1. fluorinated monoclinic HfO₂(1̄11) with a surface F density of 18.3 × 10¹⁴ cm⁻², surface Hf atom (bonded to 3 O and 3 F, and to Cl of the adsorbate; 2.1 Å below the adsorbate-free surface's top heavy atom) beside intact adsorbed TiCl4, coverage 0.76 per nm²: r2SCAN+rVV10 (remark: the surface is metastable, as it has a lower form; partly dissociated, with a bond stretched by over 18%; a bond of the surface opens) Hf-O bond length (min) 1.96 Å, maximum Hf–O bond length 2.15 Å, Hf-F bond length (min) 2.07 Å, maximum Hf–F bond length 2.24 Å, substrate–adsorbate bond distance d(Hf–Cl) 2.46 Å